Calculations on a two-dimensional crystal of 12H-CdI2 (space group P-3m1) (3 layers) with HSEsol yield an electron affinity (EA) of 3.77 eV.